DFT results

An O atom (bonded to 1 Ga and 2 Zn; 2.92 Å from the defect) at interstitial H (charge +1; as a hydroxyl; nearest metals Ga at 2.2 Å, Zn at 2.3 Å, Zn at 2.4 Å, In at 3.1 Å and Ga at 3.1 Å) in amorphous InGaZnO4 of low density (4.75 g/cm³) was studied in HSE06 on r2SCAN geometries (remark: such values missed their lab check; a learned potential made the glass; includes a lasting rearrangement of the glass), where its ¹⁷O QCC (C_Q) equals 5.07 MHz.